First-principles data

| Formula | Case | Theory | IAO charge on Te [e] | Mean intrinsic atomic orbital charge per glycinate ligand [e] | Mean q_IAO per oxo ligand [e] | OH ligand charge (IAO) [e] | IAO partial charge of the most positively charged hydrogen atom [e] |
|---|---|---|---|---|---|---|---|
| aqueous [TeO2(C2H4NO2)2(OH)]⁻ | distorted octahedral, singlet, ligand bound by 2 amine N and 1 carboxyl O; ligand, in any protonation state: glycinate | ωB97M-V/SMD//B3LYP-D4 with no outer waters | 2.64 | -0.45 | -1.12 | -0.49 | 0.412 |